DFT (LDA) predicts that ZnPd2Co (P4mm, #99) has a DOS within ~0.2 eV of EF of 0.853 states/eV per atom, an average Fermi velocity of 3.005 10⁵ m/s, a spin polarisation near the Fermi level of -57.34 %, a largest on-site spin moment of 1.497 μB, a magnetocrystalline anisotropy energy (positive for an easy axis) of 0.093 meV atom⁻¹ and a uniaxial magnetocrystalline anisotropy constant Ku (positive for easy axis) of 1.174 MJ/m³.
hybrid DFT (HSE06) gives AlCo3WZr2Ge2 (Pm, #6) a DOS within ~0.2 eV of EF of 0.308 states/eV per atom, a spin polarisation near the Fermi level of 6.57 % and a largest on-site spin moment of 1.798 μB.
DFT (r2SCAN) predicts that Al3Mo2 (I4/mmm, #139) has a DOS within ~0.2 eV of EF of 0.470 states/eV per atom.
hybrid DFT (HSE06) gives beta-molybdenum monoboride (+0.5% equibiaxial strain in (100)) a DOS within ~0.2 eV of EF of 0.344 states/eV per atom, an average Fermi velocity of 7.292 10⁵ m/s, an energy relative to the unstrained structure of 1.046 meV atom⁻¹ and a direction-averaged in-plane stress σip (positive for tension) of 3.385 GPa.
SCAN+rVV10 gives MnTe5F (P-1, #2) a DOS within ~0.2 eV of EF of 0.265 states/eV per atom, a spin polarisation near the Fermi level of 55.17 % and a largest on-site spin moment of 4.268 μB.
vdW-DF-C09 predicts that Al4Co2TaTi (Pmm2, #25) (+0.75% equibiaxial strain in (010)) has a DOS within ~0.2 eV of EF of 0.424 states/eV per atom.
LDA+U+SOC predicts that Mn2CeBaO6 (P4/mmm, #123) has a DOS within ~0.2 eV of EF of 1.211 states/eV per atom, a largest on-site spin moment of 2.862 μB and a magnitude of the largest atomic orbital magnetic moment of 0.570 μB.
DFT (LDA) predicts that Sn4Cu2La3 (C2/m, #12) (+1% equibiaxial strain in (100)) has a DOS within ~0.2 eV of EF of 0.423 states/eV per atom.
rSCAN predicts that V3RhPt4 (Amm2) has a DOS within ~0.2 eV of EF of 0.999 states/eV per atom.
r2SCAN+rVV10 gives Ga3PBi2 (P4/mmm, #123) a DOS within ~0.2 eV of EF of 0.429 states/eV per atom.
HISS predicts that Cu2Ag2EuBaGe4 (C222, #21) (-1% uniaxial deformation along [001]) has a DOS within ~0.2 eV of EF of 0.287 states/eV per atom, a spin polarisation near the Fermi level of 0.93 % and a largest on-site spin moment of 6.966 μB.
DFT (r2SCAN) gives CdAg3 (Pm-3m, #221) a DOS within ~0.2 eV of EF of 0.261 states/eV per atom, an average Fermi velocity of 13.35 10⁵ m/s, a G_Hill of 27.98 GPa, an E_VRH of 76.49 GPa, a c11 of 114.8 GPa and a c12 of 86.25 GPa.